Relaxed structures from a DFT study of a Si vacancy near the interface of HfO2 on Si(001)

They can include metastable forms and reference structures, such as a clean host or a free molecule. Learned potentials proposed many of the starting structures, and made any amorphous part.

A periodic cell (H4Hf39O90Si103, charge -4), relaxed in r2SCAN:
236
Lattice="10.8885 0 0 0 10.8885 0 -0.3885 -0.5417 31.6355" pbc="T T T"
O 1.33 9.346 0.146
O 1.227 4.162 0.244
Si 7.637 8.357 0.388
Si 0.167 10.482 0.431
Si 5.34 10.682 0.444
Si 2.428 3.077 0.57
Si 7.442 3.179 0.737
Si 5.835 4.979 0.744
Si 0.012 5.191 0.68
Si 2.384 8.22 0.718
Si 1.246 1.317 1.705
Si 9.319 9.466 1.698
Si 6.537 1.328 1.84
Si 9.32 4.026 1.931
Si 6.708 6.793 1.92
Si 3.925 9.488 1.915
Si 3.987 4.118 1.96
Si 1.155 6.744 2.015
Si 8.021 -0.015 3.133
Si 2.556 0.016 3.214
Si 10.735 2.607 3.179
Si 10.62 8.145 3.231
Si 5.244 2.67 3.317
Si 2.613 5.448 3.333
Si 8.07 5.468 3.324
Si 5.295 8.121 3.27
Si 9.348 1.328 4.587
Si 1.195 4.024 4.577
Si 6.659 4.069 4.639
Si 1.151 9.521 4.554
Si 6.683 9.517 4.563
Si 3.891 1.323 4.656
Si 3.954 6.801 4.702
Si 9.389 6.8 4.711
Si 5.309 -0.027 5.96
Si 10.686 -0.041 5.962
Si 2.547 2.702 5.994
Si 8.076 2.757 6.006
Si 10.751 5.375 5.999
Si 2.507 8.155 5.965
Si 7.982 8.166 6.006
Si 5.36 5.457 6.065
Si 1.164 1.332 7.318
Si 6.667 1.364 7.324
Si 3.901 9.508 7.295
Si 3.941 4.066 7.353
Si 1.157 6.797 7.369
Si 9.398 9.453 7.375
Si 9.306 4.206 7.458
Si 6.782 6.766 7.48
Si 10.709 2.731 8.646
Si 5.264 8.138 8.64
Si 2.523 -0.048 8.656
Si 7.994 -0.048 8.683
Si 5.356 2.758 8.724
Si 2.542 5.412 8.7
Si 10.483 7.878 8.805
Si 8.476 5.971 9.133
Si 6.83 4.255 9.899
Si 1.125 9.392 9.909
Si 3.895 1.337 9.986
Si 9.369 1.351 10.01
Si 3.941 6.769 10.041
Si 6.604 9.466 10.048
Si 1.145 4.069 10.077
Si 7.978 7.851 11.092
Si 10.54 5.528 11.183
Si 10.741 -0.078 11.299
Si 8.022 2.785 11.318
Si 2.516 8.118 11.345
Si 5.217 -0.035 11.358
Si 2.531 2.664 11.375
Si 5.332 5.365 11.353
Si 9.284 9.345 12.426
Si 6.6 1.417 12.591
Si 1.171 6.667 12.629
Si 3.937 4.017 12.706
Si 9.432 4.086 12.724
Si 6.636 6.745 12.742
Si 1.179 1.284 12.754
Si 3.873 9.452 12.757
Si 8.004 -0.035 13.708
Si 10.672 8.104 13.864
Si -0.129 2.705 14.135
Si 5.276 2.675 14.114
Si 2.634 5.407 14.068
Si 7.999 5.352 14.132
Si 5.221 8.044 14.119
Si 2.535 -0.057 14.162
Si 6.689 9.571 15.112
Si 9.235 1.264 15.23
Si 9.471 6.738 15.357
Si 1.096 9.379 15.368
Si 1.323 4.064 15.508
Si 3.96 1.278 15.559
Si 6.609 4.01 15.578
Si 3.925 6.697 15.637
Si 8.138 8.324 16.386
Si 10.332 10.582 16.512
Si 1.97 7.596 16.629
Si 5.576 -0.036 16.722
Si 7.693 2.256 16.724
Si 0.333 5.849 16.681
Si 2.939 2.962 16.889
Si 5.17 5.189 17.096
O 9.187 9.47 17.213
O 6.65 1.083 17.338
O 7.036 7.638 17.345
O 4.069 3.994 17.651
H 8.416 2.785 17.916
O 10.601 0.417 18.003
H 2.111 8.058 18.036
O 5.045 9.872 17.986
O -0.029 5.428 18.223
O 2.392 2.349 18.337
O 5.775 5.743 18.549
Hf 5.988 7.996 18.979
Hf 9.225 10.23 19.27
Hf 0.986 1.393 19.418
O 7.703 8.998 19.427
O 1.687 10.306 19.55
O 3.918 7.898 19.587
Hf 3.697 10.003 19.685
O 10.581 2.847 19.785
O 8.085 0.896 19.89
O 4.318 1.077 19.936
Hf 10.125 4.872 19.945
O 8.589 6.171 19.875
O 5.955 3.021 20.052
Hf 3.909 3.184 20.108
O 10.106 8.764 20.313
Hf 6.82 4.981 20.413
O 2.472 4.584 20.471
O 8.495 3.784 20.617
O 6.512 7.148 20.736
O 5.479 9.768 20.657
O 10.489 0.389 20.773
Hf 6.241 0.94 20.767
O 4.809 5.09 21.036
O 2.066 1.98 21.056
Hf 3.348 6.641 21.129
Hf 8.367 7.863 21.167
Hf 9.219 2.028 21.352
O 0.344 5.292 21.545
Hf 0.863 9.607 21.469
O 1.52 7.667 21.578
O 2.956 10.089 21.636
O 7.62 9.912 21.912
O 7.333 1.962 22.185
O 4.007 2.928 22.201
Hf 1.679 3.821 22.263
O 4.425 7.687 22.34
O 9.145 6.378 22.441
O 6.899 4.972 22.483
O -0.224 2.841 22.556
O 5.251 0.532 22.651
Hf 3.205 0.907 22.713
Hf 5.697 9.148 22.753
O 3.035 5.456 22.934
O 10.199 8.762 22.873
Hf 0.172 6.784 23
Hf 5.012 4.548 23.192
O 1.079 -0.216 23.259
O 7.407 7.975 23.254
O 9.225 0.782 23.424
O 2.046 2.283 23.68
Hf 8.625 9.767 23.722
Hf 7.838 6.021 24.022
Hf 0.215 1.508 24.087
Hf 6.804 1.508 24.095
O 0.873 5.066 24.072
O 1.661 7.755 24.344
O 5.963 3.249 24.36
O 6.667 10.38 24.431
O 3.324 -0.212 24.484
O 5.736 6.002 24.522
O 4.973 8.612 24.768
O 9.955 6.679 24.855
Hf 2.63 6.015 24.961
O 3.674 4.264 25.107
O 8.559 4.438 25.236
Hf 1.673 9.608 25.261
O 0.265 2.89 25.544
O 5.159 1.362 25.639
O 8.841 9.635 25.719
O 0.746 0.436 25.795
O 7.998 1.535 25.785
Hf 10.539 4.839 25.788
O 7.671 7.065 25.845
Hf 4.785 10.299 25.91
Hf 5.697 7.28 26.104
Hf 4.403 3.022 26.428
O 3.686 6.859 26.492
O 1.437 5.702 26.569
Hf 9.435 7.8 26.581
O 0.352 8.755 26.697
O 3.052 9.532 26.786
Hf 7.835 3.293 26.887
O 5.981 4.186 26.904
O 6.226 9.209 27.067
Hf 8.02 -0.135 27.343
Hf 0.503 1.851 27.367
O 2.535 2.708 27.362
O 9.815 3.414 27.374
O 9.914 6.025 27.531
O 9.834 0.528 27.868
O 4.519 0.32 27.975
O 7.127 1.698 28.061
O 6.137 6.738 28.118
Hf 2.421 6.711 28.159
O 8.934 8.929 28.225
O 1.453 0.249 28.554
O 3.726 5.277 28.666
Hf -0.06 9.752 28.722
O 4.771 2.947 28.776
O 7.862 4.332 28.761
Hf 3.129 9.962 28.844
Hf 5.894 4.894 28.912
Hf 10.15 4.661 29.05
O 1.623 8.493 28.989
O 0.565 2.997 29.101
O 6.937 -0.463 29.209
Hf 2.539 3.63 29.19
O 1.257 5.396 29.19
O 4.286 8.346 29.159
Hf 6.297 8.472 29.224
Hf 5.664 1.168 29.33
O 7.457 7.343 30.469
O 10.237 10.271 30.531
O 4.399 -0.111 30.61
O 2.809 2.428 30.753
O 5.375 4.876 30.805
H 7.208 2.303 30.866
O 9.827 5.145 30.923
H 2.645 7.01 31.182
O 6.045 8.976 31.527

A periodic cell (H4Hf39O90Si103, charge -4), relaxed in r2SCAN:
236
Lattice="10.8885 0 0 0 10.8885 0 -0.3885 -0.5417 31.6355" pbc="T T T"
O 1.176 4.116 0.242
O 1.277 9.296 0.16
Si 7.587 8.318 0.389
Si 0.128 10.446 0.44
Si 5.293 10.646 0.435
Si 2.388 3.042 0.561
Si 7.39 3.143 0.721
Si 5.789 4.938 0.735
Si 10.852 5.146 0.68
Si 2.335 8.175 0.732
Si 1.212 1.281 1.706
Si 9.273 9.428 1.705
Si 6.491 1.285 1.82
Si 9.271 3.974 1.929
Si 6.658 6.747 1.922
Si 3.884 9.452 1.914
Si 3.937 4.078 1.954
Si 1.096 6.697 2.023
Si 7.956 10.81 3.135
Si 2.519 -0.02 3.215
Si 10.692 2.563 3.182
Si 5.198 2.623 3.295
Si 2.538 5.391 3.333
Si 8.022 5.417 3.325
Si 5.25 8.082 3.272
Si 10.563 8.094 3.251
Si 1.113 9.477 4.55
Si 9.307 1.258 4.569
Si 1.124 3.981 4.606
Si 6.604 4.016 4.629
Si 6.649 9.444 4.592
Si 3.859 1.284 4.656
Si 9.328 6.742 4.732
Si 3.885 6.752 4.672
Si 5.281 -0.07 5.958
Si 10.653 -0.093 5.962
Si 2.513 2.667 5.992
Si 8.009 2.662 5.973
Si 5.267 5.405 6.02
Si 2.472 8.121 5.961
Si 10.636 5.297 6.055
Si 7.887 8.037 6.062
Si 1.146 1.286 7.309
Si 6.595 1.339 7.338
Si 1.139 6.719 7.344
Si 3.882 9.47 7.296
Si 3.926 3.997 7.361
Si 9.309 9.418 7.35
Si 9.168 4.067 7.491
Si 6.681 6.581 7.515
Si 10.686 2.679 8.628
Si 5.247 8.082 8.62
Si 2.553 -0.036 8.651
Si 7.981 -0.043 8.682
Si 2.56 5.395 8.694
Si 10.608 8.004 8.737
Si 5.468 2.869 8.777
Si 7.386 4.741 9.307
Si 3.955 1.381 9.93
Si 9.153 6.519 9.939
Si 9.36 1.346 10.029
Si 1.163 4.021 10.031
Si 1.186 9.444 9.966
Si 6.587 9.454 10.01
Si 3.964 6.735 10.06
Si 8.005 2.942 11.115
Si 5.508 5.303 11.145
Si -0.117 -0.03 11.316
Si 5.243 -0.001 11.337
Si 7.955 8.033 11.319
Si 2.572 8.134 11.349
Si 2.593 2.686 11.361
Si 10.693 5.416 11.373
Si 6.645 1.531 12.487
Si 9.341 9.479 12.54
Si 4.031 4.1 12.614
Si 9.373 4.019 12.739
Si 6.587 6.694 12.738
Si 1.243 6.754 12.699
Si 1.222 1.333 12.754
Si 3.904 9.496 12.753
Si 7.988 0.094 13.714
Si 10.691 8.149 13.921
Si 2.692 5.404 14.046
Si -0.1 2.735 14.146
Si 5.294 2.718 14.056
Si 8.007 5.366 14.137
Si 5.243 8.079 14.11
Si 2.562 -0.022 14.162
Si 6.704 9.623 15.095
Si 9.255 1.316 15.255
Si 9.48 6.752 15.371
Si 1.135 9.422 15.395
Si 3.997 1.319 15.537
Si 1.356 4.092 15.505
Si 6.615 4.021 15.567
Si 3.946 6.723 15.622
Si 8.145 8.361 16.369
Si 10.345 -0.279 16.517
Si 2 7.621 16.634
Si 5.589 -0.006 16.718
Si 7.703 2.292 16.744
Si 0.359 5.87 16.684
Si 2.965 2.984 16.883
Si 5.185 5.206 17.089
O 9.199 9.495 17.203
O 6.667 1.107 17.345
O 7.026 7.687 17.317
O 4.089 4.016 17.657
H 8.403 2.838 17.941
O 10.608 0.439 18.006
H 2.156 8.065 18.044
O 5.05 9.899 17.977
O 0.001 5.449 18.226
O 2.407 2.362 18.323
O 5.796 5.772 18.532
Hf 6.001 8.017 18.976
Hf 9.237 10.245 19.271
Hf 1.003 1.412 19.414
O 7.72 9.008 19.42
O 1.697 10.321 19.543
O 3.933 7.913 19.585
Hf 3.707 10.019 19.679
O 10.592 2.861 19.78
O 8.094 0.908 19.888
O 4.327 1.092 19.935
Hf 10.138 4.886 19.942
O 8.601 6.183 19.866
O 5.968 3.036 20.048
Hf 3.921 3.201 20.107
O 10.118 8.776 20.31
Hf 6.833 4.995 20.411
O 2.48 4.594 20.469
O 8.508 3.798 20.618
O 5.493 9.781 20.648
O 6.525 7.16 20.73
O 10.499 0.403 20.768
Hf 6.249 0.954 20.763
O 4.818 5.102 21.026
O 2.075 1.992 21.054
Hf 3.357 6.653 21.128
Hf 8.379 7.876 21.168
Hf 9.228 2.041 21.349
O 0.352 5.302 21.544
Hf 0.873 9.618 21.465
O 1.529 7.677 21.577
O 2.966 10.1 21.63
O 7.635 9.914 21.908
O 7.344 1.969 22.183
O 4.016 2.938 22.198
Hf 1.688 3.83 22.262
O 4.436 7.696 22.336
O 9.152 6.386 22.437
O 6.906 4.983 22.478
O 5.258 0.54 22.647
O -0.216 2.849 22.553
Hf 3.212 0.915 22.712
Hf 5.708 9.156 22.751
O 3.042 5.464 22.933
O 10.207 8.769 22.873
Hf 0.179 6.791 23.001
Hf 5.02 4.555 23.191
O 1.085 -0.206 23.251
O 7.414 7.981 23.255
O 9.231 0.789 23.427
O 2.053 2.291 23.678
Hf 8.632 9.774 23.726
Hf 7.845 6.026 24.022
Hf 0.222 1.514 24.083
Hf 6.81 1.512 24.093
O 0.875 5.069 24.071
O 5.973 3.254 24.349
O 1.663 7.755 24.344
O 6.671 10.383 24.423
O 3.324 -0.207 24.481
O 5.741 6.005 24.519
O 4.976 8.618 24.764
O 9.955 6.679 24.853
Hf 2.63 6.012 24.965
O 3.678 4.264 25.109
O 8.557 4.439 25.238
Hf 1.67 9.609 25.26
O 0.265 2.892 25.544
O 5.157 1.366 25.637
O 8.834 9.634 25.723
O 0.74 0.437 25.79
O 7.993 1.53 25.79
Hf 10.538 4.84 25.789
O 7.671 7.067 25.845
Hf 4.779 10.302 25.91
Hf 5.696 7.283 26.101
Hf 4.392 3.017 26.436
O 3.686 6.862 26.49
O 1.437 5.704 26.572
Hf 9.434 7.799 26.582
O 0.347 8.758 26.693
O 3.045 9.533 26.779
Hf 7.83 3.287 26.889
O 5.975 4.175 26.907
O 6.218 9.205 27.068
Hf 8.01 -0.143 27.352
Hf 0.493 1.847 27.366
O 2.525 2.701 27.362
O 9.81 3.413 27.373
O 9.911 6.024 27.531
O 9.825 0.525 27.872
O 4.512 0.312 27.976
O 7.118 1.687 28.068
O 6.132 6.729 28.113
Hf 2.431 6.714 28.166
O 8.929 8.924 28.226
O 1.443 0.245 28.553
O 3.724 5.264 28.651
Hf -0.069 9.748 28.728
O 4.761 2.935 28.778
O 7.854 4.325 28.76
Hf 3.116 9.96 28.845
Hf 5.889 4.886 28.914
Hf 10.149 4.658 29.049
O 1.608 8.491 28.993
O 0.558 2.995 29.097
O 4.252 8.312 29.13
O 6.92 -0.481 29.219
Hf 2.533 3.622 29.19
O 1.257 5.393 29.195
Hf 6.267 8.456 29.226
Hf 5.658 1.159 29.342
O 7.421 7.312 30.469
O 10.217 10.249 30.537
O 4.359 -0.153 30.594
O 2.776 2.406 30.746
H 7.186 2.292 30.849
O 5.339 4.857 30.8
O 9.794 5.119 30.922
H 2.595 6.962 31.196
O 5.995 8.934 31.521

A periodic cell (H4Hf39O90Si103, charge -3, net moment 1 μB), relaxed in r2SCAN:
236
Lattice="10.8885 0 0 0 10.8885 0 -0.3885 -0.5417 31.6355" pbc="T T T"
O 1.199 4.11 0.246
O 1.306 9.292 0.158
Si 7.611 8.311 0.383
Si 0.15 10.435 0.433
Si 5.324 10.643 0.439
Si 2.409 3.032 0.553
Si 7.424 3.116 0.745
Si 5.82 4.921 0.738
Si 10.874 5.139 0.676
Si 2.361 8.166 0.725
Si 1.233 1.27 1.696
Si 9.299 9.411 1.697
Si 6.519 1.262 1.851
Si 9.298 3.968 1.932
Si 3.967 4.062 1.946
Si 6.68 6.74 1.919
Si 3.91 9.441 1.911
Si 1.121 6.69 2.017
Si 7.989 10.776 3.148
Si 2.539 -0.032 3.206
Si 10.716 2.546 3.171
Si 10.587 8.087 3.243
Si 5.218 2.61 3.301
Si 2.579 5.384 3.312
Si 8.043 5.413 3.322
Si 5.272 8.071 3.273
Si 1.134 9.47 4.545
Si 9.326 1.246 4.561
Si 1.171 3.968 4.565
Si 6.63 4.003 4.618
Si 6.674 9.406 4.618
Si 3.879 1.264 4.65
Si 3.908 6.746 4.672
Si 9.361 6.731 4.724
Si 5.306 -0.078 5.957
Si 2.515 2.64 5.972
Si 8.068 2.689 5.962
Si 10.702 5.286 5.998
Si 5.284 5.378 6.013
Si 2.495 8.117 5.957
Si 10.665 10.784 5.954
Si 7.919 7.981 6.102
Si 1.141 1.286 7.305
Si 6.638 1.349 7.307
Si 3.893 4.005 7.329
Si 1.144 6.729 7.33
Si 3.91 9.459 7.293
Si 9.199 4.163 7.428
Si 9.321 9.415 7.352
Si 6.68 6.496 7.569
Si 2.554 -0.043 8.639
Si 10.674 2.725 8.584
Si 5.267 8.068 8.643
Si 7.98 -0.041 8.674
Si 5.383 2.805 8.713
Si 2.547 5.402 8.686
Si 10.609 8.004 8.741
Si 6.934 4.536 9.604
Si 9.119 6.496 9.877
Si 3.924 1.363 9.958
Si 9.348 1.388 9.986
Si 1.144 4.038 10.021
Si 1.164 9.47 9.958
Si 6.597 9.462 10.018
Si 3.911 6.778 10.055
Si 7.987 2.927 11.161
Si 5.236 -0.007 11.347
Si 10.742 0.007 11.305
Si 5.377 5.383 11.269
Si 10.678 5.461 11.344
Si 7.983 8.039 11.301
Si 2.555 2.691 11.359
Si 2.535 8.168 11.36
Si 6.611 1.528 12.513
Si 9.33 9.5 12.538
Si 3.967 4.073 12.662
Si 9.366 4.075 12.735
Si 1.221 6.769 12.7
Si 1.197 1.339 12.756
Si 6.608 6.747 12.759
Si 3.884 9.509 12.761
Si 7.987 0.111 13.728
Si 10.678 8.17 13.923
Si 5.278 2.722 14.081
Si -0.124 2.75 14.131
Si 2.667 5.433 14.062
Si 5.227 8.104 14.117
Si 2.543 -0.008 14.168
Si 7.993 5.388 14.154
Si 6.691 9.645 15.097
Si 9.242 1.342 15.267
Si 9.464 6.78 15.38
Si 1.118 9.436 15.402
Si 3.974 1.329 15.543
Si 1.328 4.113 15.496
Si 6.599 4.04 15.575
Si 3.933 6.743 15.628
Si 8.122 8.379 16.379
Si 10.33 -0.262 16.525
Si 1.984 7.637 16.639
Si 5.57 0.008 16.725
Si 0.339 5.887 16.69
Si 7.686 2.313 16.756
Si 2.934 2.994 16.882
Si 5.164 5.223 17.09
O 9.18 9.514 17.198
O 6.648 1.125 17.337
O 6.995 7.705 17.311
O 4.056 4.037 17.622
O 10.597 0.448 18.01
H 8.38 2.86 17.953
H 2.147 8.072 18.049
O 5.031 9.912 17.971
O -0.011 5.447 18.223
O 2.382 2.363 18.311
O 5.776 5.778 18.53
Hf 5.99 8.022 18.994
Hf 9.231 10.248 19.281
Hf 0.997 1.414 19.428
O 7.719 9.003 19.415
O 1.687 10.321 19.54
O 3.923 7.914 19.582
Hf 3.695 10.021 19.684
O 10.583 2.861 19.782
O 8.086 0.91 19.886
O 4.322 1.092 19.933
Hf 10.129 4.884 19.948
O 8.591 6.179 19.859
O 5.966 3.035 20.042
Hf 3.921 3.199 20.137
O 10.115 8.773 20.308
Hf 6.829 4.991 20.42
O 2.476 4.593 20.474
O 8.504 3.798 20.629
O 5.491 9.773 20.637
O 6.521 7.157 20.735
O 10.492 0.402 20.772
Hf 6.243 0.947 20.765
O 4.814 5.096 21.032
O 2.074 1.994 21.057
Hf 3.35 6.65 21.131
Hf 8.379 7.874 21.17
Hf 9.22 2.038 21.359
O 0.348 5.3 21.545
Hf 0.867 9.612 21.468
O 1.526 7.673 21.576
O 2.96 10.096 21.628
O 7.634 9.909 21.901
O 7.332 1.965 22.185
O 4.021 2.928 22.207
Hf 1.679 3.831 22.271
O 4.43 7.695 22.334
O 9.148 6.381 22.432
O 6.903 4.975 22.482
O 5.252 0.524 22.645
O -0.221 2.848 22.556
Hf 3.206 0.904 22.723
Hf 5.708 9.149 22.751
O 3.041 5.463 22.933
O 10.203 8.765 22.868
Hf 0.174 6.788 23.002
Hf 5.018 4.553 23.2
O 1.085 -0.209 23.251
O 7.415 7.979 23.254
O 9.228 0.788 23.419
O 2.049 2.288 23.679
Hf 8.63 9.771 23.725
Hf 7.846 6.023 24.022
Hf 0.218 1.509 24.086
Hf 6.805 1.508 24.098
O 0.875 5.066 24.069
O 1.659 7.754 24.344
O 5.967 3.25 24.363
O 6.674 10.378 24.422
O 3.321 -0.214 24.486
O 5.742 6.004 24.519
O 9.953 6.675 24.85
O 4.977 8.613 24.762
Hf 2.63 6.013 24.964
O 3.677 4.264 25.104
O 8.559 4.434 25.234
Hf 1.671 9.603 25.266
O 0.268 2.886 25.545
O 5.158 1.356 25.634
O 8.844 9.63 25.72
O 0.738 0.429 25.79
O 7.998 1.528 25.785
Hf 10.538 4.833 25.787
O 7.671 7.062 25.844
Hf 4.782 10.293 25.911
Hf 5.697 7.278 26.102
Hf 4.4 3.016 26.425
O 3.686 6.855 26.493
O 1.436 5.697 26.569
Hf 9.433 7.791 26.582
O 0.351 8.748 26.703
O 3.05 9.525 26.785
Hf 7.833 3.286 26.885
O 5.978 4.178 26.904
O 6.224 9.202 27.064
Hf 8.018 -0.144 27.346
Hf 0.499 1.842 27.367
O 2.531 2.7 27.356
O 9.812 3.406 27.372
O 9.912 6.016 27.528
O 9.831 0.518 27.873
O 4.515 0.309 27.973
O 7.123 1.687 28.061
O 6.136 6.727 28.112
Hf 2.419 6.701 28.162
O 8.927 8.917 28.225
O 1.449 0.238 28.553
O 3.725 5.268 28.668
Hf -0.061 9.74 28.72
O 4.765 2.935 28.77
O 7.858 4.32 28.758
Hf 3.125 9.951 28.844
Hf 5.893 4.883 28.91
Hf 10.147 4.648 29.047
O 1.624 8.482 28.995
O 0.563 2.987 29.098
O 6.931 -0.477 29.212
Hf 2.538 3.617 29.184
O 1.254 5.384 29.192
O 4.286 8.335 29.156
Hf 6.295 8.456 29.219
Hf 5.661 1.156 29.327
O 7.439 7.3 30.467
O 10.229 10.233 30.535
O 4.392 -0.132 30.614
O 2.794 2.399 30.741
O 5.371 4.828 30.805
H 7.205 2.243 30.877
O 9.804 5.106 30.926
H 2.62 6.95 31.192
O 6.031 8.938 31.528

A periodic cell (H4Hf39O90Si103, charge -3, net moment 1 μB), relaxed in r2SCAN:
236
Lattice="10.8885 0 0 0 10.8885 0 -0.3885 -0.5417 31.6355" pbc="T T T"
O 1.32 9.366 0.153
O 1.204 4.176 0.255
Si 7.632 8.389 0.398
Si 0.156 10.503 0.424
Si 5.337 10.705 0.44
Si 2.409 3.095 0.568
Si 7.431 3.196 0.744
Si 5.824 4.996 0.741
Si 10.877 5.209 0.669
Si 2.375 8.238 0.714
Si 1.232 1.336 1.703
Si 9.312 9.504 1.71
Si 6.522 1.347 1.845
Si 9.304 4.046 1.932
Si 6.697 6.811 1.915
Si 3.916 9.511 1.906
Si 3.969 4.135 1.955
Si 1.13 6.766 2.001
Si 8.008 0.017 3.144
Si 2.544 0.034 3.206
Si 10.72 2.629 3.176
Si 10.611 8.172 3.23
Si 5.221 2.682 3.308
Si 2.582 5.468 3.316
Si 8.055 5.488 3.321
Si 5.284 8.142 3.257
Si 9.345 1.354 4.595
Si 1.178 4.041 4.577
Si 6.635 4.082 4.618
Si 1.142 9.546 4.552
Si 6.67 9.536 4.557
Si 3.874 1.338 4.654
Si 3.917 6.828 4.668
Si 9.376 6.822 4.698
Si 5.295 -0.014 5.951
Si 10.675 -0.022 5.964
Si 2.525 2.712 5.992
Si 8.037 2.775 6.001
Si 5.291 5.449 6.006
Si 10.753 5.422 5.993
Si 2.497 8.178 5.956
Si 7.981 8.195 5.992
Si 1.143 1.357 7.325
Si 6.657 1.358 7.322
Si 3.886 9.532 7.289
Si 3.911 4.072 7.351
Si 9.319 4.216 7.431
Si 1.157 6.833 7.374
Si 6.679 6.794 7.37
Si 9.408 9.46 7.377
Si 5.239 8.151 8.633
Si 2.513 -0.032 8.657
Si 8.002 -0.046 8.677
Si 5.322 2.735 8.704
Si 10.699 2.759 8.678
Si 2.531 5.43 8.703
Si 10.489 7.899 8.823
Si 8.224 5.838 8.924
Si 6.762 4.196 9.926
Si 1.137 9.398 9.912
Si 3.9 1.32 9.994
Si 9.368 1.349 10.019
Si 3.939 6.773 10.045
Si 6.647 9.42 10.023
Si 1.133 4.108 10.1
Si 8.043 7.784 11.09
Si -0.136 -0.077 11.303
Si 8.04 2.788 11.333
Si 10.595 5.59 11.304
Si 5.252 -0.065 11.355
Si 2.533 2.667 11.38
Si 5.319 5.367 11.368
Si 2.532 8.13 11.356
Si 9.326 9.315 12.425
Si 6.625 1.399 12.591
Si 3.954 3.996 12.717
Si 9.451 4.089 12.748
Si 1.248 6.68 12.698
Si 6.666 6.718 12.747
Si 1.193 1.278 12.761
Si 3.896 9.451 12.763
Si 8.024 -0.064 13.702
Si 10.706 8.101 13.894
Si -0.115 2.689 14.142
Si 5.302 2.653 14.116
Si 2.684 5.384 14.103
Si 5.247 8.039 14.112
Si 2.556 -0.059 14.17
Si 8.016 5.337 14.158
Si 6.704 9.562 15.116
Si 9.251 1.239 15.225
Si 9.486 6.737 15.371
Si 1.123 9.382 15.389
Si 1.332 4.054 15.515
Si 3.977 1.275 15.562
Si 6.625 3.992 15.588
Si 3.96 6.692 15.646
Si 8.148 8.318 16.399
Si 10.346 10.573 16.525
Si 1.998 7.59 16.635
Si 5.584 -0.045 16.726
Si 7.714 2.235 16.724
Si 0.351 5.845 16.69
Si 2.947 2.953 16.896
Si 5.185 5.177 17.104
O 9.2 9.461 17.215
O 6.668 1.067 17.333
O 7.037 7.635 17.347
O 4.072 3.992 17.638
H 8.451 2.758 17.907
O 10.605 0.417 18.006
H 2.14 8.04 18.044
O 5.046 9.866 17.98
O -0.007 5.424 18.227
O 2.399 2.333 18.332
O 5.786 5.734 18.548
Hf 5.994 7.993 18.992
Hf 9.233 10.227 19.277
Hf 0.995 1.389 19.428
O 7.711 8.995 19.426
O 1.69 10.298 19.548
O 3.924 7.889 19.585
Hf 3.699 9.996 19.688
O 10.59 2.842 19.787
O 8.093 0.894 19.889
O 4.329 1.066 19.937
Hf 10.132 4.867 19.949
O 8.597 6.166 19.87
O 5.966 3.014 20.048
Hf 3.924 3.174 20.13
O 10.114 8.757 20.311
Hf 6.829 4.971 20.419
O 2.48 4.572 20.475
O 8.505 3.78 20.622
O 6.521 7.139 20.738
O 5.485 9.751 20.65
O 10.495 0.384 20.775
Hf 6.252 0.921 20.769
O 4.816 5.078 21.039
O 2.077 1.971 21.061
Hf 3.351 6.631 21.13
Hf 8.377 7.857 21.167
Hf 9.223 2.022 21.357
O 0.35 5.287 21.546
Hf 0.868 9.598 21.472
O 1.526 7.659 21.58
O 2.961 10.081 21.636
O 7.62 9.915 21.909
O 7.333 1.956 22.183
O 4.023 2.914 22.211
Hf 1.681 3.815 22.267
O 4.429 7.677 22.338
O 9.148 6.37 22.437
O 6.905 4.967 22.485
O -0.218 2.835 22.557
O 5.255 0.515 22.651
Hf 3.209 0.896 22.719
Hf 5.7 9.137 22.753
O 3.04 5.447 22.935
O 10.198 8.755 22.868
Hf 0.174 6.778 23.001
Hf 5.02 4.541 23.198
O 1.082 -0.226 23.262
O 7.413 7.974 23.251
O 9.23 0.779 23.417
O 2.05 2.275 23.682
Hf 8.627 9.765 23.72
Hf 7.84 6.02 24.02
Hf 0.219 1.499 24.088
Hf 6.803 1.503 24.091
O 0.875 5.06 24.07
O 1.66 7.747 24.347
O 5.985 3.253 24.369
O 6.671 10.374 24.438
O 3.323 -0.225 24.486
O 5.735 6 24.521
O 4.974 8.605 24.766
O 9.954 6.674 24.852
Hf 2.632 6.007 24.957
O 3.675 4.253 25.105
O 8.558 4.436 25.228
Hf 1.675 9.601 25.263
O 0.263 2.882 25.544
O 5.15 1.36 25.622
O 8.853 9.632 25.716
O 0.746 0.427 25.797
O 8 1.53 25.779
Hf 10.534 4.83 25.781
O 7.668 7.062 25.845
Hf 4.792 10.295 25.903
Hf 5.693 7.273 26.104
Hf 4.393 3.012 26.429
O 3.681 6.851 26.494
O 1.432 5.69 26.562
Hf 9.431 7.795 26.578
O 0.357 8.741 26.711
O 3.059 9.522 26.788
Hf 7.822 3.295 26.871
O 5.964 4.188 26.903
O 6.233 9.21 27.064
Hf 8.019 -0.131 27.332
Hf 0.496 1.846 27.367
O 2.525 2.707 27.362
O 9.8 3.405 27.367
O 9.909 6.017 27.524
O 9.832 0.519 27.867
O 4.515 0.33 27.962
O 7.118 1.704 28.046
Hf 2.388 6.699 28.144
O 6.137 6.74 28.122
O 8.925 8.922 28.224
O 1.448 0.244 28.556
O 3.707 5.287 28.675
Hf -0.061 9.747 28.718
O 4.758 2.954 28.781
O 7.85 4.334 28.753
Hf 3.132 9.957 28.833
Hf 5.88 4.896 28.904
Hf 10.123 4.652 29.04
O 1.634 8.488 28.995
O 0.549 2.995 29.1
O 6.94 -0.45 29.205
Hf 2.522 3.634 29.185
O 1.235 5.391 29.188
O 4.326 8.389 29.193
Hf 6.327 8.48 29.214
Hf 5.658 1.173 29.315
O 7.478 7.37 30.491
O 10.223 10.276 30.527
O 4.404 -0.071 30.621
O 2.79 2.444 30.759
O 5.373 4.887 30.805
H 7.213 2.319 30.88
O 9.8 5.15 30.916
H 2.636 7.022 31.184
O 6.051 9.005 31.546
